{"formula": "monoclinic HfO2", "sg": "P21/c", "case": "Co on Hf's site, charge -2, spin 3/2, about C1 symmetry, nucleus: O with 3 Hf at 2.09 to 2.17 Å and 1 Co at 2.29 Å, 2.29 Å from the atom with the most spin", "xc": "DFT-HSE06", "isotropic hyperfine interaction with the oxygen-17 nucleus [MHz]": -8.92, "A_dip(¹⁷O) (A∥ = A_iso + 2A_dip) [MHz]": -1.82, "nuclear quadrupole coupling constant of ¹⁷O [MHz]": -0.77, "EFG asymmetry (Vxx − Vyy)/Vzz": 0.59, "atomic spin population (Voronoi partitioning) [electrons]": 0.022, "atomic s spin population ρs (PAW sphere) [electrons]": 0.003}
{"formula": "hafnium zirconium oxide HfZrO4", "sg": "Pc, monoclinic", "case": "O self-interstitial (O_i), polar orthorhombic phase, Hf and Zr in alternate (001) planes, charge -1, spin 1/2, about C1 symmetry, nucleus: O with 1 O at 2.00 Å, 2 Hf at 2.07 to 2.44 Å and 2 Zr at 2.11 to 2.87 Å, part of the defect and with the most spin", "xc": "DFT-HSE06", "remark": "this charge is never the stable one", "isotropic hyperfine interaction with the oxygen-17 nucleus [MHz]": -63.6, "A_dip(¹⁷O) (A∥ = A_iso + 2A_dip) [MHz]": -89.9, "nuclear quadrupole coupling constant of ¹⁷O [MHz]": -8.24, "EFG asymmetry (Vxx − Vyy)/Vzz": 0.21, "atomic spin population (Voronoi partitioning) [electrons]": 0.548, "atomic s spin population ρs (PAW sphere) [electrons]": 0.011}
{"formula": "low quartz (SiO2)", "case": "Sc replacing Si (Sc_Si), charge +1, spin 1, about C1 symmetry, nucleus: O with 2 Si at 1.62 Å, 5.2 Å from the atom with the most spin", "xc": "DFT-HSE06", "remark": "a lower, rearranged state exists", "isotropic hyperfine interaction with the oxygen-17 nucleus [MHz]": -2.12, "A_dip(¹⁷O) (A∥ = A_iso + 2A_dip) [MHz]": -9.67, "nuclear quadrupole coupling constant of ¹⁷O [MHz]": -4.81, "EFG asymmetry (Vxx − Vyy)/Vzz": 0.78, "atomic spin population (Voronoi partitioning) [electrons]": 0.104, "atomic s spin population ρs (PAW sphere) [electrons]": 0.001}
{"formula": "α-Al2O3", "sg": "R-3c", "case": "interstitial N, charge +2, spin 1/2, about C1 symmetry, nucleus: O with 1 N at 1.37 Å and 3 Al at 1.97 to 2.15 Å, 1.37 Å from the atom with the most spin", "xc": "PBEsol on HSE06 geometries", "remark": "a lower, rearranged state exists", "isotropic hyperfine interaction with the oxygen-17 nucleus [MHz]": -4.92, "A_dip(¹⁷O) (A∥ = A_iso + 2A_dip) [MHz]": -15.0, "nuclear quadrupole coupling constant of ¹⁷O [MHz]": -11.5, "atomic spin population (Voronoi partitioning) [electrons]": 0.079}
{"formula": "beta-Ga2O3", "case": "Zn replacing Ga (Zn_Ga), charge +1, spin 1, on the Ga site with 4 O at a mean 1.84 Å, about Cs symmetry, nucleus: O with 3 Ga at 1.87 to 2.03 Å, 2.37 Å from the atom with the most spin, mean of 2 alike", "xc": "DFT-HSE06", "isotropic hyperfine interaction with the oxygen-17 nucleus [MHz]": -27.3, "A_dip(¹⁷O) (A∥ = A_iso + 2A_dip) [MHz]": -19.9, "nuclear quadrupole coupling constant of ¹⁷O [MHz]": 1.28, "EFG asymmetry (Vxx − Vyy)/Vzz": 0.18, "atomic spin population (Voronoi partitioning) [electrons]": 0.234, "atomic s spin population ρs (PAW sphere) [electrons]": 0.008}
{"formula": "InGaZnO4", "sg": "P2/m", "case": "Mg on Zn's site next to a vacancy of Zn, Ga and Zn ordered in rows, charge -1, spin 1/2, about C1 symmetry, nucleus: O with 1 Ga at 1.89 Å and 1 Zn at 1.99 Å, with the most spin", "xc": "r2SCAN on HSE06 geometries", "remark": "this charge is never the stable one; in a test radical the isotropic part was over 25% off the all-electron value", "isotropic hyperfine interaction with the oxygen-17 nucleus [MHz]": -90.6, "A_dip(¹⁷O) (A∥ = A_iso + 2A_dip) [MHz]": -113}
{"formula": "zinc oxide ZnO", "case": "In-vacancy pair (In_Zn–Va_Zn), charge +1, spin 1, about Cs symmetry, nucleus: O with 4 Zn at 1.95 to 1.98 Å, 3.01 Å from the atom with the most spin, mean of 2 alike", "xc": "r2SCAN on HSE06 geometries", "remark": "in a test radical the isotropic part was over 25% off the all-electron value", "isotropic hyperfine interaction with the oxygen-17 nucleus [MHz]": -3.00, "A_dip(¹⁷O) (A∥ = A_iso + 2A_dip) [MHz]": -4.27}
{"formula": "cubic Y2O3", "sg": "Ia-3", "case": "interstitial O, charge +1, spin 1/2, about C1 symmetry, nucleus: O with 4 Y at 2.26 to 2.35 Å, 2.85 Å from the atom with the most spin", "xc": "r2SCAN on HSE06 geometries", "remark": "in a test radical the isotropic part was over 25% off the all-electron value", "isotropic hyperfine interaction with the oxygen-17 nucleus [MHz]": -7.10, "A_dip(¹⁷O) (A∥ = A_iso + 2A_dip) [MHz]": -7.50}
{"formula": "β-Si3N4", "sg": "P6_3/m, hexagonal", "case": "O-O pair (O_i–O_i), charge -1, spin 1/2, about C1 symmetry, nucleus: O with 2 Si at 1.59 to 1.79 Å, part of the defect, 2.64 Å from the atom with the most spin", "xc": "r2SCAN on HSE06 geometries", "remark": "in a test radical the isotropic part was over 25% off the all-electron value", "isotropic hyperfine interaction with the oxygen-17 nucleus [MHz]": 0.97, "A_dip(¹⁷O) (A∥ = A_iso + 2A_dip) [MHz]": 0.28}
{"formula": "rutile TiO2", "sg": "P4_2/mnm, tetragonal", "case": "Ga replacing Ti (Ga_Ti), charge +1, spin 1, about Cs symmetry, nucleus: O with 1 Ga at 2.02 Å and 2 Ti at 2.12 to 2.13 Å, with the most spin, mean of 2 alike", "xc": "r2SCAN on HSE06 geometries", "remark": "in a test radical the isotropic part was over 25% off the all-electron value", "isotropic hyperfine interaction with the oxygen-17 nucleus [MHz]": -47.8, "A_dip(¹⁷O) (A∥ = A_iso + 2A_dip) [MHz]": -59.4}
{"formula": "baddeleyite (ZrO2)", "case": "N replacing O (N_O), charge 0, spin 1/2, on the O site with 3 Zr at a mean 2.09 Å, about C1 symmetry, nucleus: O with 3 Zr at 2.04 to 2.17 Å, 2.79 Å from the atom with the most spin", "xc": "PBEsol on HSE06 geometries", "remark": "this charge is never the stable one", "isotropic hyperfine interaction with the oxygen-17 nucleus [MHz]": -9.68, "A_dip(¹⁷O) (A∥ = A_iso + 2A_dip) [MHz]": -7.48, "atomic spin population (Voronoi partitioning) [electrons]": 0.047}
{"formula": "bixbyite In2O3", "sg": "Ia-3, cubic", "case": "Ca replacing In (Ca_In), charge 0, spin 1/2, on the In site with 6 O at a mean 2.18 Å, about C1 symmetry, nucleus: O with 4 In at 2.12 to 2.25 Å, 2.71 Å from the atom with the most spin", "xc": "DFT-HSE06", "remark": "a lower, rearranged state exists", "isotropic hyperfine interaction with the oxygen-17 nucleus [MHz]": -8.06, "A_dip(¹⁷O) (A∥ = A_iso + 2A_dip) [MHz]": -15.9, "nuclear quadrupole coupling constant of ¹⁷O [MHz]": -2.61, "EFG asymmetry (Vxx − Vyy)/Vzz": 0.20, "atomic spin population (Voronoi partitioning) [electrons]": 0.089, "atomic s spin population ρs (PAW sphere) [electrons]": 0.002}
{"formula": "magnesium oxide MgO", "case": "vacancy-H pair (Va_Mg–H_i), charge +1, spin 1, about Cs symmetry, nucleus: O with 5 Mg at 2.12 to 2.24 Å, with the most spin", "xc": "DD-PBE0 on HSE06 geometries", "remark": "HSE06, which gave the structure, may spread the hole too far", "isotropic hyperfine interaction with the oxygen-17 nucleus [MHz]": -25.5, "A_dip(¹⁷O) (A∥ = A_iso + 2A_dip) [MHz]": -61.0, "nuclear quadrupole coupling constant of ¹⁷O [MHz]": -15.6, "atomic spin population (Voronoi partitioning) [electrons]": 0.831}